First-principles data

With r2SCAN+rVV10, we obtain for the Si-for-Al and C-for-N co-substitution pair at the (10-10) 180° domain wall of wurtzite-structure AlN (IDB* inversion domain boundary, zigzag, net defect charge 0e, x, y, z = (0.333, 0.667, 0) and (0.333, 0.667, -0.5) in the nonpolar parent phase, one defect in every 93 Å² of boundary) a shortest bond length of Si at its most favourable position at the domain wall of 1.78 angstrom, a QB(Si), lowest-energy site at the wall of 3.10 e, a shortest bond length of C at its most favourable position at the domain wall of 1.78 angstrom, a QB(C), lowest-energy site at the wall of -3.06 e, a shortest Si bond length in the preferred domain of 1.79 angstrom and a QTAIM (Bader) net charge of Si in its favored domain of 3.08 e.